{"compound": "thermal ALD of CuAl2 on Al-terminated θ-CuAl2(001) from [CuCl]3, then AlH(CH3)2", "system": "doses: 10 Pa for 2 s then 100 Pa for 10 s, with 5 s purges", "method": "a mean-field microkinetic model on optB88-vdW//rev-vdW-DF2 (worse than guessing on published processes)", "remark": "this model missed its lab check; growth from the precursor alone may be false; saturation is unsure, as dense layers rebuild the surface; unlimited, CVD-like growth from an endless supply of gas, off the film's composition, with solid C favoured; the amount may depend on the film's assumed reach; the co-reactant alone keeps depositing its own metal", "net Al growth per cycle (200 °C) [atoms/nm²]": 5400, "net Cu growth per cycle (200 °C) [atoms/nm²]": 86, "net Al growth per cycle (300 °C) [atoms/nm²]": 180000, "net Cu growth per cycle (300 °C) [atoms/nm²]": 81, "net Al growth per cycle (400 °C) [atoms/nm²]": 1.5e+06, "net Cu growth per cycle (400 °C) [atoms/nm²]": 83}
{"compound": "thermal ALD of NiAl on Al/Ni-terminated NiAl(110) from Ni(CH2CHCH2)Cp, then AlI3, then H2", "system": "doses: 10 Pa for 2 s then 100 Pa for 10 s then 100 Pa for 10 s, with 5 s purges", "method": "a mean-field microkinetic model on optB88-vdW//rev-vdW-DF2 (worse than guessing on published processes)", "remark": "this model missed its lab check; the model has no sink for the precursor's carbon, so any that stays limits growth; no growth of NiAl, with solid C favoured; that may be false, as this functional puts deposition too far uphill", "net Al growth per cycle (100 °C) [atoms/nm²]": 0.00, "net Ni growth per cycle (100 °C) [atoms/nm²]": 0.00}
{"compound": "thermal ALD of RuAl on Al-terminated RuAl(100) from Ru(acac)2(CO)2, then Al(CH3)2Cl, then H2", "system": "doses: 10 Pa for 2 s then 100 Pa for 10 s then 100 Pa for 10 s, with 5 s purges, acac: acetylacetonate", "method": "a mean-field microkinetic model on RPBE//rev-vdW-DF2 (worse than guessing on published processes)", "remark": "this model missed its lab check; the model has no sink for the precursor's carbon, so any that stays limits growth; saturation is unsure, as dense layers rebuild the surface; the cycles deposit an excess of the co-reactant's metal, with solid Al2O3 favoured; the co-reactant alone keeps depositing its own metal", "net Al growth per cycle (300 °C) [atoms/nm²]": 1.8, "net Ru growth per cycle (300 °C) [atoms/nm²]": 0.00, "net Al growth per cycle (400 °C) [atoms/nm²]": 96, "net Ru growth per cycle (400 °C) [atoms/nm²]": 0.00}
{"compound": "thermal ALD of CoAl on Al/Co-terminated CoAl(110) from Co(iPr-amd)2, then Al(N(CH3)2)3, then H2", "system": "doses: 10 Pa for 2 s then 100 Pa for 10 s then 100 Pa for 10 s, with 5 s purges, iPr-amd: N,N'-diisopropylacetamidinate", "method": "a mean-field microkinetic model on optB88-vdW//rev-vdW-DF2 (worse than guessing on published processes)", "remark": "this model missed its lab check; the precursor already loosens a ligand as it lands; the model has no sink for the precursor's carbon, so any that stays limits growth; the cycles deposit an excess of the co-reactant's metal, with solid AlN favoured; not yet steady", "net Al growth per cycle (200 °C) [atoms/nm²]": 1.1, "net Co growth per cycle (200 °C) [atoms/nm²]": 0.00}
{"compound": "Ir(CH₂CHCH₂)₃/Al(CH₃)₃/H₂ thermal ALD of IrAl (dosed in that order) on Al/Ir-terminated IrAl(110)", "system": "doses: 10 Pa for 2 s then 100 Pa for 10 s then 100 Pa for 10 s, with 5 s purges", "method": "a mean-field microkinetic model on r2SCAN+rVV10//rev-vdW-DF2 (worse than guessing on published processes)", "remark": "this model missed its lab check; the model has no sink for the precursor's carbon, so any that stays limits growth; no growth of IrAl, with solid C favoured; that may be false, as this functional puts deposition too far uphill", "net Al growth per cycle (100 °C) [atoms/nm²]": 0.00, "net Ir growth per cycle (100 °C) [atoms/nm²]": 0.00}
{"compound": "thermal atomic layer deposition of RhAl from RhCl₃ followed by AlH(CH₃)₂ on the mixed Al/Rh-terminated RhAl(110) surface", "system": "doses: 10 Pa for 2 s then 100 Pa for 10 s, with 5 s purges", "method": "a mean-field microkinetic model on r2SCAN+rVV10//rev-vdW-DF2 (worse than guessing on published processes)", "remark": "this model missed its lab check; growth from the precursor alone may be false; saturation is unsure, as dense layers rebuild the surface; self-limited growth, off the film's composition, with solid C favoured", "net Al growth per cycle (100 °C) [atoms/nm²]": 0.056, "net Rh growth per cycle (100 °C) [atoms/nm²]": 8.0, "net Al growth per cycle (200 °C) [atoms/nm²]": 0.96, "net Rh growth per cycle (200 °C) [atoms/nm²]": 8.4}
{"compound": "thermal ALD growth of Al₃Ti on the aluminum-terminated (110) surface of Al₃Ti by alternating exposures to TiBr₄ (first) and Al(CH₃CH(CH₂)CH₃)3 (second)", "system": "doses: 10 Pa for 2 s then 100 Pa for 10 s, with 5 s purges", "method": "a mean-field microkinetic model on rev-vdW-DF2 (worse than guessing on published processes)", "remark": "this model missed its lab check; whether it grows is reversed if a metal atom can join or leave the film with one halogen; the cycles deposit an excess of the co-reactant's metal; the amount may depend on the film's assumed reach; the co-reactant alone keeps depositing its own metal", "net Al growth per cycle (400 °C) [atoms/nm²]": 100000, "net Ti growth per cycle (400 °C) [atoms/nm²]": 0.00}